Computed values

Compound & Space group & Functional & Result \\
\hline
YNi3P2 & C2/m & r²SCAN & interband ε$_{2}$ at 0.5 eV 65; interband ε$_{2}$ at 0.75 eV 46; interband ε$_{2}$ at 1 eV 31; interband ε$_{2}$ at 1.25 eV 20; interband ε$_{2}$ at 1.5 eV 14; interband ε$_{2}$ at 2 eV 13 \\
Pd15PtZn4 & P4/mmm & r²SCAN & interband ε$_{2}$ at 3 eV 9.9; interband ε$_{2}$ at 5 eV 5.5 \\
Sr$_{2}$Ag$_{5}$Zn$_{12}$ & R-3m & r²SCAN & interband ε$_{2}$ at 3 eV 6.9; interband ε$_{2}$ at 5 eV 4.3 \\
Y$_{8}$As$_{3}$S$_{4}$ & C2/m & r²SCAN & interband ε$_{2}$ at 0.5 eV 45; interband ε$_{2}$ at 0.75 eV 39; interband ε$_{2}$ at 1 eV 21; interband ε$_{2}$ at 1.25 eV 15; interband ε$_{2}$ at 1.5 eV 9.8; interband ε$_{2}$ at 2 eV 4.2 \\
SrSn$_{3}$Se$_{4}$ & Cmmm & r2SCAN+rVV10 & interband ε$_{2}$ at 0.5 eV 4.2; interband ε$_{2}$ at 0.75 eV 5.0; interband ε$_{2}$ at 1 eV 6.6; interband ε$_{2}$ at 1.25 eV 9.2; interband ε$_{2}$ at 1.5 eV 13; interband ε$_{2}$ at 2 eV 16 \\
Ti5Nb2Mo2 & C2/m & r²SCAN & interband ε$_{2}$ at 0.5 eV 134; interband ε$_{2}$ at 0.75 eV 73; interband ε$_{2}$ at 1 eV 48; interband ε$_{2}$ at 1.25 eV 35; interband ε$_{2}$ at 1.5 eV 31; interband ε$_{2}$ at 2 eV 22 \\
ordered Hf$_{1.5}$Ti$_{0.5}$Cu & P4mm & r²SCAN & interband ε$_{2}$ at 3 eV 17; interband ε$_{2}$ at 5 eV 9.4 \\
Ca$_{2}$RuPdN & P4/mmm & r²SCAN & interband ε$_{2}$ at 3 eV 5.9; interband ε$_{2}$ at 5 eV 3.3 \\
MgPd$_{5}$Te & P4/mmm & r²SCAN & interband ε$_{2}$ at 0.5 eV 22; interband ε$_{2}$ at 0.75 eV 29; interband ε$_{2}$ at 1 eV 49; interband ε$_{2}$ at 1.25 eV 68; interband ε$_{2}$ at 1.5 eV 49; interband ε$_{2}$ at 2 eV 20 \\
Sc2Zr3TaN6 & C2/m & r²SCAN & interband ε$_{2}$ at 0.5 eV 107; interband ε$_{2}$ at 0.75 eV 84; interband ε$_{2}$ at 1 eV 25; interband ε$_{2}$ at 1.25 eV 10; interband ε$_{2}$ at 1.5 eV 5.2; interband ε$_{2}$ at 2 eV 1.9 \\
Ni$_{4}$Al$_{3}$Si & P4/mmm & r²SCAN & interband ε$_{2}$ at 0.5 eV 35; interband ε$_{2}$ at 0.75 eV 12; interband ε$_{2}$ at 1 eV 6.4; interband ε$_{2}$ at 1.25 eV 4.8; interband ε$_{2}$ at 1.5 eV 5.9; interband ε$_{2}$ at 2 eV 9.9 \\
TiB & Cmcm & r²SCAN & interband ε$_{2}$ at 0.5 eV 10; interband ε$_{2}$ at 0.75 eV 12; interband ε$_{2}$ at 1 eV 15; interband ε$_{2}$ at 1.25 eV 15; interband ε$_{2}$ at 1.5 eV 18; interband ε$_{2}$ at 2 eV 15 \\